Simulation summary

With r2SCAN+rVV10, we obtain for CH3/hydroxylated anatase TiO2(001), terminal OH density 4.7 nm⁻² (molecular adsorption, coverage 0.78 nm⁻²) (remark: not checked against measurements; a self-trapped state could be lower; the gap nearly closes, so it's sensitive to the cell and method; the real surface's reconstruction is left out) an adsorption energy E_ads (negative = exothermic) of -1.28 eV.

Calculations on benzotriazole adsorbed on Si0.5Ge0.5(100)-(2×1), with one H on each dimer atom (molecular adsorption, coverage 0.82 nm⁻²) with ωB97M-V//r2SCAN+rVV10 (remark: not checked against measurements; one random arrangement of the alloy) yield an adsorption energy E_ads (negative = exothermic) of -0.51 eV.

Calculations on N2O adsorbed on Ir(111), with a quarter layer of O in fcc hollows (2×2) (coverage 0.98 per nm², intact) with vdW-DF2 (remark: not checked against measurements; at best metastable, as a reacted form is lower in r2SCAN+rVV10) yield an adsorption energy E_ads (negative = exothermic) of -0.25 eV.

With optB88-vdW//rev-vdW-DF2, we obtain for TaBr5 adsorbed on the Si-terminated TaSi2(10-12) surface (remark: the same calculation in rev-vdW-DF2 missed its lab check; some starts fell apart, so it may be short-lived) an E_ads (negative if bound) of -1.99 eV and a formation energy referenced to solid Ta and gas-phase HBr and H2 of -6.27 eV.